Simulation summary

compound, space group, functional, result
Li2MgCdBi2, P-4m2, r2SCAN+rVV10, m_e* (∥ ab) 0.028 m₀; electron effective mass along [001] 0.040 m₀
Sn2Se3, No. 62, r2SCAN+rVV10, electron effective mass along [001] 0.55 m₀; electron effective mass along a 0.59 m₀; b-axis electron effective mass 0.68 m₀
CaCr(CO3)2, P-1, r2SCAN+U, m_e* (8° from [100]) 2.5 m₀; electron effective mass in a direction tilted 18 degrees from the perpendicular to the ab plane 11 m₀
CsRbTlSb, No. 44, r2SCAN+rVV10, electron effective mass along a 0.53 m₀; electron effective mass along [001] 0.72 m₀; b-axis electron effective mass 1.1 m₀
CaMnF4, I4/mcm, r2SCAN+U, m_e* (∥ ab) 0.56 m₀; electron effective mass along [001] 0.59 m₀
KDy(CO3)2, No. 15, DFT (r2SCAN), m_e* at 3° from the (100) plane normal 0.97 m₀; b-axis electron effective mass 1.0 m₀; electron effective mass m_e* at 3° from c 2.7 m₀
Tb2O3, No. 164, DFT (r2SCAN), m_e* (∥ ab) 0.74 m₀; electron effective mass along [001] 1.0 m₀
Ba3Sc2TeO9, P63mc, DFT (r2SCAN), m_e* (∥ ab) 1.1 m₀; electron effective mass along [001] 0.98 m₀
K4Au3I, No. 166, DFT (r2SCAN), m_e* (∥ ab) 0.38 m₀; electron effective mass along [001] 0.56 m₀
CsCm2Ti2NbO10, No. 8, DFT (r2SCAN), b-axis electron effective mass 0.43 m₀; electron effective mass along a 0.44 m₀
InCrO3, No. 62, r2SCAN+U, b-axis electron effective mass 0.32 m₀; electron effective mass along [001] 0.37 m₀; electron effective mass along a 0.41 m₀
K2LiCu3F12, No. 5, DFT (r2SCAN), electron effective mass in a direction tilted 17 degrees from the perpendicular to the ab plane 6.5 m₀; b-axis electron effective mass 23 m₀
YInBr6, No. 5, r2SCAN+rVV10, m_e* at 18° from the (100) plane normal 0.70 m₀; b-axis electron effective mass 0.83 m₀; electron effective mass m_e* at 18° from c 2.0 m₀
TlInS2, No. 166, DFT (r2SCAN), m_e* (∥ ab) 0.33 m₀; electron effective mass along [001] 0.20 m₀
C20H10Cl2N2, No. 15, r2SCAN+rVV10, electron m* at 15° relative to [101] 2.1 m₀; m_e* (24° from [100]) 2.3 m₀
Na2ZnCoF7, Imma, r2SCAN+U, electron effective mass along a 24 m₀; electron effective mass along [001] 27 m₀
NiCr(PO4)2, P1, r2SCAN+U, m_e* (9° from [100]) 9.4 m₀; electron m* at 14° relative to [01−1] 20 m₀; electron m* at 14° relative to [1−1−1] 28 m₀
SrPa2S6, No. 162, r2SCAN+rVV10, m_e* (∥ ab) 7.5 m₀; electron effective mass along [001] 15 m₀
GeVI4, C2/m, r2SCAN+U+rVV10, b-axis electron effective mass 0.26 m₀; electron effective mass m_e* at 11° from c 0.49 m₀; m_e* at 11° from the (100) plane normal 2.1 m₀
Y3BS6, No. 36, DFT (r2SCAN), electron effective mass along a 0.44 m₀; b-axis electron effective mass 1.8 m₀; electron effective mass along [001] 2.1 m₀
Ba3SrSn2, Ibam, DFT (r2SCAN), electron effective mass along a 0.11 m₀; electron effective mass along [001] 0.14 m₀; b-axis electron effective mass 1.0 m₀
TlVO2(SO4)·3H2O, No. 4, DFT (r2SCAN), m_e* (2° from [100]) 2.1 m₀; electron effective mass in a direction tilted 2 degrees from the perpendicular to the ab plane 23 m₀; b-axis electron effective mass 26 m₀
K2PuBr4Cl2, No. 12, r2SCAN+rVV10, electron effective mass m_e* at 2° from c 8.4 m₀; b-axis electron effective mass 48 m₀
BaGa4O7, C2/c, DFT (r2SCAN), electron m* at 29° relative to [101] 0.37 m₀; electron mass transverse to that direction 0.39 m₀
Rb4CuF7, No. 12, DFT (r2SCAN), b-axis electron effective mass 1.1 m₀
RaZn2Si2O7, Cmcm, DFT (r2SCAN), electron effective mass along [001] 0.39 m₀; b-axis electron effective mass 0.39 m₀; electron effective mass along a 0.42 m₀
PTeS3, P21/c, r2SCAN+rVV10, electron m* at 22° relative to [101] 0.60 m₀; electron m* at 8° relative to [10−1] 2.4 m₀; b-axis electron effective mass 4.5 m₀
hexagonal RbZnF3, -, DFT (r2SCAN), m_e* (∥ ab) 0.47 m₀; electron effective mass along [001] 0.49 m₀
Cs2HgZn2H6, P-1, DFT (r2SCAN), electron m* at 4° relative to [011] 0.34 m₀; electron m* at 21° relative to [01−1] 1.4 m₀; m_e* at 21° from the (100) plane normal 1.4 m₀
Rb2CaCl3F, No. 71, r2SCAN+rVV10, b-axis electron effective mass 0.43 m₀; electron effective mass along a 0.44 m₀; electron effective mass along [001] 0.48 m₀
CuMgGe2O6, C2/c, DFT (r2SCAN), electron m* at 21° relative to [101] 5.0 m₀; b-axis electron effective mass 5.7 m₀; electron m* at 14° relative to [10−1] 14 m₀
C10H5ClO3, P-1, r2SCAN+rVV10, m_e* (6° from [100]) 3.0 m₀; effective electron mass at 7° to the b* axis 14 m₀